Calculated properties

- YIn3O6 [Pm]: revTPSS (remark: doubtful: it includes the strain energy of another functional's geometry) mixing energy relative to Y2O3 and In2O3 in the P21/m structure 3.611 meV per atom
- monoclinic In1 O12 Y7 [Pm]: revPBE (remark: doubtful: it includes the strain energy of another functional's geometry) mixing energy relative to Y2O3 and In2O3 in the P21/m structure 10.86 meV per atom